r2SCAN+rVV10 run on orthorhombic CsAuO2 (space group Cmcm) finished: net magnetic moment μ = 0.00 Bohr magnetons per atom
r2SCAN+D4 run on orthorhombic IrAsTe (space group Pmn21) finished: volume per atom = 20.4 Å^3/atom
PBEsol run on CsTiF4 (space group P4/mmm) finished: bandwidth W of the frontier d manifold = 1.36 eV, largest hopping integral in the frontier d bands = 0.168 eV, spread in frontier d-orbital energies εd = 0.13 eV
HSE06 run on tetragonal Rb2HfO2F2 (space group I4/mmm) finished: calculated bandgap energy = 4.66 eV
r2SCAN run on CuCr2S3Cl (space group R-3m) finished: volume per atom = 17.9 Å^3/atom
r2SCAN run on Cu2MgO4 (space group P42/m) finished: volume per atom = 11.7 Å^3/atom
r2SCAN run on orthorhombic TiPtSi (space group Pnma) finished: volume per atom = 14.8 Å^3/atom
r2SCAN run on tetragonal ThFe2B2 (space group I4/mmm) finished: maximum magnetic moment on an individual atom = 1.58 μ_B, magnetization = 0.00 T, abs(P(EF)) = 0.0 %, energy gain of the FM state over the most stable alternative spin configuration = -16.6 meV per magnetic atom